First-principles data

At the DFT (r2SCAN) level, the (1 0 4) face of Fe3Rh2Ir3 (space group P4/mmm, tetragonal) shows a work function of 4.99 eV.
At the Meep, on r2SCAN level, IrO3 (space group R-3c, rhombohedral) shows a WGP extinction ratio at 248 nm of 16.5 dB and a WGP transmittance at 248 nm of 44 %.
According to r2SCAN+U, ZrW3O8 (space group Pm-3m, cubic) (temperature: 300) has a relative weight of four-phonon processes in the scattering of heat-conducting phonons at 300 K (r2SCAN+U Boltzmann transport) of 2.4 % and a MFP above which phonons contribute half of κL at 300 K from the Boltzmann transport equation with r²SCAN+U of 53.9 nm.
According to r2SCAN+rVV10, Sr3SnI2 (space group C2/m) (temperature: 300) has a κph ∥ c (300 K, BTE, r2SCAN) of 0.54 W/(m K).
According to DFT (r2SCAN), CdHf3N4 (space group Pm-3m) has an rms group velocity of electrons at the Fermi energy of 10.89 10⁵ m/s, a plasma frequency for light polarized along a of 6.37 eV, an intraband plasma frequency for b-axis polarisation of 6.37 eV and an ωp (E ∥ c) of 6.37 eV.
According to hybrid DFT (HSE06), KAlTe2 (space group I-42d) has a calculated band gap Eg of 2.94 eV.
At the r2SCAN+U level, LiCo4AlO8 (space group F-43m, cubic) shows a heat of formation of -1.76 eV/atom.
At the DFT (r2SCAN) level, Cd3Sb2O8 (space group P-1) shows a mass per unit volume of 6.97 g cm⁻³ and a cohesive energy of 3.83 eV/atom.
At the DFT (r2SCAN) level, monoclinic AlNbO4 (space group C2/m) shows a heat of formation of -3.10 eV/atom.
According to r2SCAN+rVV10, Cu2In2Te3I2 (space group C2, monoclinic) has a heat of formation of -0.35 eV/atom.
At the r2SCAN+U level, PbMoO4 (space group P21/c, monoclinic) (temperature: 300) shows a κph ∥ c (300 K, BTE, r2SCAN with Hubbard U) of 0.72 W/(m K). In experiments on PbMoO4 (I41/a), the thermal conductivity is 1.5 W/(m K) (along c).
At the DFT (r2SCAN) level, Co6GaP2 (space group P-62m, hexagonal) shows a heat of formation of -0.17 eV/atom.
At the Boltzmann equation in PET-MAD, on a structure that the potential relaxed and DFT didn't level, Cs3AsTe3 (space group C2/c, monoclinic) (temperature: 300) shows a coherence fraction κC/κL at 300 K (MLIP, BTE) of 55.06 %, a four-phonon scattering fraction for heat-carrying phonons at 300 K (BTE, MLIP) of 16.4 %, a phonon mean free path at 50% cumulative lattice thermal conductivity at 300 K (BTE, machine-learning potential) of 4.0 nm, a κ_lat (a axis, 300 K, MLIP-BTE) of 0.20 W/(m K), a b-axis lattice thermal conductivity at 300 K (machine-learned interatomic potential, phonon BTE) of 0.16 W/(m K) and a lattice thermal conductivity along the c axis at 300 K (BTE, MLIP) of 0.21 W/(m K).
At the hybrid DFT (HSE06) level, Ge4Re3Te3 (space group Im-3m, cubic) shows a calculated band gap Eg of 1.09 eV.
According to hybrid DFT (HSE06), Ga2(SeO4)3 (space group R-3, rhombohedral) has a volume of 13.8 A^3/atom.
At the DFT (r2SCAN) level, TiW7C (space group P4/mmm) shows a total magnetic moment per atom of 0.00 μ_B/atom.